{"formula": "CuAu-I ordered In₀.₅Ga₀.₅As", "case": "tin substitutional on indium next to the indium vacancy (Sn_In–V_In), compositionally ordered alloy", "xc": "r²SCAN", "remark": "Sn_In–v_In can rearrange into a lower defect; v_In can rearrange into a lower defect", "E_bind for Sn_In (q = +1) + V_In (q = -2) → (Sn_In–V_In) (q = -1) (energy released on pairing) [eV]": 0.61}
{"formula": "monoclinic HfO2", "sg": "P21/c", "case": "N on O's site next to S on O's site", "xc": "r²SCAN", "remark": "the host may rearrange around N_O–S_O(+3); a level of N_O–S_O may be missing", "E_bind for N_O (q = +1) + S_O (q = +2) → (N_O–S_O) (q = +3) (energy released on pairing) [eV]": 2.24}
{"formula": "anatase TiO₂", "sg": "I4₁/amd", "case": "aluminum substitutional on titanium next to an yttrium substitutional on titanium (Al_Ti–Y_Ti)", "xc": "HSE", "E_bind for E_F = E_v + E_g/2 (energy released on pairing) [eV]": 0.03, "E_bind for n-type limit, E_F = E_c (energy released on pairing) [eV]": 0.03, "E_bind for neutral pair from neutral constituents (energy released on pairing) [eV]": 0.87}
{"formula": "2H-MoS2", "sg": "P63/mmc", "case": "vacancy of Mo next to a vacancy of S", "xc": "HSE", "E_bind for V_Mo (q = 0) + V_S (q = 0) → (V_Mo–V_S) (q = 0) (energy released on pairing) [eV]": 2.24, "E_bind for V_Mo (q = -1) + V_S (q = -1) → (V_Mo–V_S) (q = -2) (energy released on pairing) [eV]": 2.14}
{"formula": "diamond cubic Si", "case": "nitrogen at an interstitial site next to oxygen at an interstitial site (Nᵢ–Oᵢ)", "xc": "r²SCAN", "E_bind for Nᵢ (q = +1) + Oᵢ (q = 0) → (Nᵢ–Oᵢ) (q = +1) (energy released on pairing) [eV]": 1.86, "E_bind for Nᵢ (q = -1) + Oᵢ (q = 0) → (Nᵢ–Oᵢ) (q = -1) (energy released on pairing) [eV]": 1.14}
{"formula": "alpha-quartz GeO2", "sg": "P3121", "case": "vacancy of Ge next to interstitial H", "xc": "HSE", "remark": "v_Ge–H_i(+1) can rearrange into a lower defect; v_Ge–H_i can rearrange into a lower defect; v_Ge can rearrange into a lower defect", "E_bind for V_Ge (q = 0) + Hᵢ (q = +1) → (V_Ge–Hᵢ) (q = +1) (energy released on pairing) [eV]": 1.52}
{"formula": "alpha-quartz SiO₂", "case": "tin substitutional on silicon next to a tin substitutional on silicon (Sn_Si–Sn_Si)", "xc": "HSE", "E_bind for Sn_Si (q = 0) + Sn_Si (q = 0) → (Sn_Si–Sn_Si) (q = 0) (energy released on pairing) [eV]": -0.19}
{"formula": "bixbyite In₂O₃", "sg": "Ia3̄", "case": "hafnium substitutional on indium next to a molybdenum substitutional on indium (Hf_In–Mo_In)", "xc": "HSE", "remark": "Hf_In–Mo_In(+4) may not be converged", "E_bind for Fermi level at the host's own trapped hole's level (energy released on pairing) [eV]": -0.93, "E_bind for E_F = E_v + E_g/2 (energy released on pairing) [eV]": -0.93}
{"formula": "α-Al2O3", "sg": "R-3c", "case": "Cl on O's site next to interstitial H", "xc": "HSE", "remark": "the host may rearrange around Cl_O(-1)", "E_bind for n-type limit, E_F = E_c (energy released on pairing) [eV]": 0.21}
{"formula": "zinc-blende InP", "case": "sulfur substitutional on phosphorus next to the indium vacancy (S_P–V_In)", "xc": "HSE", "remark": "S_P–v_In can rearrange into a lower defect; v_In can rearrange into a lower defect", "E_bind for S_P (q = +1) + V_In (q = -1) → (S_P–V_In) (q = 0) (energy released on pairing) [eV]": 0.95, "E_bind for S_P (q = +1) + V_In (q = -2) → (S_P–V_In) (q = -1) (energy released on pairing) [eV]": 1.19, "E_bind for S_P (q = +1) + V_In (q = -3) → (S_P–V_In) (q = -2) (energy released on pairing) [eV]": 1.41}
{"formula": "β-Ga₂O₃", "case": "chlorine substitutional on oxygen next to a zirconium substitutional on gallium (Cl_O–Zr_Ga)", "xc": "HSE", "E_bind for Fermi level at the host's own trapped hole's level (energy released on pairing) [eV]": -0.80, "E_bind for E_F = E_v + E_g/2 (energy released on pairing) [eV]": -0.80, "E_bind for n-type limit, E_F = E_c (energy released on pairing) [eV]": -0.80, "E_bind for neutral pair from neutral constituents (energy released on pairing) [eV]": -0.80}
{"formula": "ordered Hf₀.₅Zr₀.₅O₂", "sg": "Pc", "case": "gallium substitutional on hafnium next to a gallium substitutional on hafnium (Ga_Hf–Ga_Hf), compositionally ordered alloy", "xc": "PBE0", "remark": "some electrons of Ga_Hf–Ga_Hf(-4) may be the host's own; some electrons of Ga_Hf(-3) may be the host's own; the host may rearrange around Ga_Hf(-3)", "E_bind for Ga_Hf (q = -3) + Ga_Hf (q = -1) → (Ga_Hf–Ga_Hf) (q = -4) (energy released on pairing) [eV]": 0.06}